DFT results

ωB97M-V//ωB97X-D3(BJ) gives the gas-phase dissociative electron attachment e⁻ + GeMe3 → GeMe2 + CH3⁻ (remark: not checked against measurements; a structure keeps a stray imaginary mode) a thermochemical threshold at 0 K of 1.95 eV. r²SCAN gives C_i in monoclinic hafnium oxide (total magnetic moment 0 μB for q = +4 and 1 μB for q = +3, metastable configuration at q = +3) (remark: one charge is never the lowest (negative U); such values missed their lab check) a Franck–Condon relaxation energy in charge state +4 after a vertical transition from charge state +3 of 1.15 eV, a Huang-Rhys parameter for charge state +4, from the relaxed geometry of charge state +3 of 35, an effective phonon energy ħΩ in charge state +4, along the +4/+3 configuration coordinate of 28 meV and an effective phonon energy ħΩ in charge state +3, along the +4/+3 configuration coordinate of 26 meV. rev-vdW-DF2 predicts that Al/Ir-terminated IrAl(110) with one outermost Al atom replaced by Br (Br displaced from the lattice site after relaxation) (remark: this method missed its lab check on pure metals) has a substitution energy of Br for Al (Br referenced to gas-phase HBr minus ½ H2, Al to solid Al) of 1.56 eV and an impurity segregation energy, E(this site) − E(same site type 4.4 Å deep) of -5.35 eV. LAK on r²SCAN geometries predicts that an In atom (bonded to 6 O; to 5 O without the defect; 3.42 Å from the defect) at interstitial H (charge -1; as a hydroxyl; nearest metals Ga at 2.3 Å, In at 2.7 Å, In at 2.7 Å, Zn at 3.1 Å and In at 3.2 Å) in amorphous InGaZnO_x (In/Ga/Zn molar ratio 3/1/2) (remark: such values missed their lab check, which had only other elements; a learned potential made the glass; metals trap two of the electrons, and in HSE06 such forms are almost never as stable as charge +1; includes a lasting rearrangement of the glass) has a ¹¹⁵In NQCC (C_Q) of 141 MHz. B2GP-PLYP-D3(BJ)//ωB97X-D3(BJ) predicts that the gas-phase dissociation ZnH(OtBu) → Zn(OtBu) + H (remark: not checked against measurements) has an energy required to break the bond at T = 0 K of 3.36 eV. RPBE predicts that the Σ11 (441)/(-2-25) ATGB (tilt axis [1-10]) in fcc-Cu (remark: the same calculation in r2SCAN missed its lab check; a lower structure may exist; may depend on the cell's size) has a grain-boundary energy, γ_GB of 0.598 J m⁻². HSE06 on r²SCAN geometries predicts that an O atom (bonded to 1 Ga and 3 Zn; 2.85 Å from the defect) at interstitial H (charge -1; as a hydroxyl; nearest metals Zn at 2.2 Å, Ga at 2.3 Å, Zn at 2.5 Å, Zn at 2.6 Å and Zn at 2.7 Å) in amorphous oxide of Ga and Zn in the atomic ratio 1:5 (remark: such values missed their lab check; a learned potential made the glass; metals trap two of the electrons, and in HSE06 such forms are almost never as stable as charge +1; includes a lasting rearrangement of the glass; the sign means little, as η is near 1) has a ¹⁷O quadrupole coupling C_Q (eQV_zz/h) of 2.94 MHz. transition-state theory on rev-vdW-DF2//r²SCAN+rVV10 gives the reaction Ru(tmm)(CO)3 → Ru(tmm)(CO)2* + CO* (Ru(tmm)(CO)3 = tricarbonyl(trimethylenemethane)ruthenium) at a full inhibitor layer of (dimethylamino)trimethylsilane (bound by SiMe3(NMe2) → SiC5H14N* + ½ H2; 2.0 per nm²), less one molecule per cell, on bare Co(0001) (1.47 nm² cell, gas at 10 Pa) (remark: not checked against measurements; from a constrained structure, not a true saddle; the product can fall back, so it assumes a further step that takes 1 s; with estimated vibrations) a log₁₀ of the net reaction rate per surface site (s⁻¹) at 150 °C, side reactions ignored of 2.6, a log₁₀ of the net reaction rate per surface site (s⁻¹) at 250 °C, side reactions ignored of 1.9 and a log₁₀ of the net reaction rate per surface site (s⁻¹) at 350 °C, side reactions ignored of 1.4. r²SCAN+rVV10 predicts that bixbyite In2O3(111) with 3.4 bridging OH nm⁻², after F substitution of 0.6 OH nm⁻² (A = 1.78 nm² per surface cell) has a vacuum-level shift ΔE_vac from the unmodified surface, with the slab-interior potential as reference of 0.25 eV. DD-RSH-CAM predicts that Cr_i in ordered Sc0.125Al0.875N (Cm, monoclinic) (chemically ordered alloy) (remark: a lower state may be missing; this method missed its lab check on levels) has a ZPL energy for hole capture by the +2 charge state of 3.13 eV, a structural relaxation energy after a defect of charge +2 captures a hole of 0.78 eV, an avg. phonon energy (h⁺ capture at q = +2) of 87 meV, a classical hole capture barrier from the configuration coordinate diagram (initial charge +2) of 1.76 eV, a peak emission energy E_em for hole capture at charge +2 (if radiative) of 2.35 eV and an emission bandwidth at 300 K for hole capture by a center of charge +2 of 0.64 eV. HSE06-D3(BJ)//r²SCAN+rVV10 predicts that the reaction [C2H3O2]* + HfCl4 → Cl* + [C2H3O2]HfCl3* at a full inhibitor layer of acetic acid (bound by AcOH + OH* → C2H3O2* + H2O; 5.6 per nm²), less one molecule per cell, on Cu2O(100) with 5.6 bridging OH per 100 Å² (model for the native oxide on copper) (slab cell with a surface area of 1.43 nm²) (remark: not checked against measurements) has an energy of the adsorbed products relative to the separated reactants of -1.29 eV. r²SCAN ΔSCF on r²SCAN+rVV10 geometries predicts that a surface Mo atom (bonded to 2 O and 10 Mo, and to Br of the adsorbate; 1.2 Å below the adsorbate-free surface's top heavy atom; one of 2 alike) beside intact adsorbed HfBr4 on Mo(110), with half a layer of O in threefold hollows (2×1) (coverage 0.89 per nm²) (remark: its lab check passed, but had no case like this; partly dissociated, with a bond stretched by over 18%) has a Mo 3d5/2 core-electron binding energy (CEBE) from E_F on a scale anchored to one measured line of 228.27 eV, a ΔBE(Mo 3d5/2) vs. the substrate peak of 0.38 eV, an initial-state term of ΔE_B(Mo 3d5/2) relative to the substrate line of 0.44 eV and a screening component of the substrate-referenced molybdenum 3d5/2 binding-energy shift of -0.06 eV. CCSD(T)//ωB97X-D3(BJ) predicts that the reaction NbOCl(g) + e⁻ → NbCl⁺(g) + O⁻(g) + e⁻ (remark: not checked against measurements; some of this molecule's thresholds have a large triples correction) has a thermochemical threshold at 0 K of 13.41 eV. r²SCAN predicts that Mn_i in magnesium oxide (Fm-3m, cubic) (remark: a lower state may be missing; the guest may have taken a host atom's site) has an unpaired-spin count for q = +4 of 3 and a local magnetic moment on the Mn atom in charge state +4, within its PAW sphere of 2.77 μ_B. HSE06 gives Sn_Zn in wurtzite zinc oxide (P63mc, hexagonal) (lowest-energy structure taken separately for each charge) (remark: unreliable, as a carrier is only weakly bound; not checked against measurements) a lowest eigenvalue of the elastic dipole tensor in charge state +1, with the Fermi level at the VBM (positive for lattice expansion) of 10.7 eV, an intermediate principal double-force moment of the defect (elastic dipole, positive = expansive), charge +1, Fermi level at the top of the valence band of 12.4 eV and a maximum eigenvalue of the elastic dipole tensor P_ij for q = +1 and E_F = E_VBM (positive = expansive) of 12.4 eV. RPBE gives a 6-atom Ni cluster on bare TiN(111), ending in Ti (unreacted with the surface) (remark: the same calculation in r2SCAN+rVV10 missed its lab check; the slab's magnetism may be an artefact) an energy of the heaped or upright form less the flat-lying form of 1.82 eV.